Computed values

tetragonal ZrO2, neutral lithium interstitial (Li_i), 48-atom supercell, Zr-rich conditions by GGA-PBEsol → formation energy 1.51 eV
LuFeGaO4 in R3m, neutral H interstitial, 28-atom cell by GGA-PBE → total spin moment per cell 15.06 μB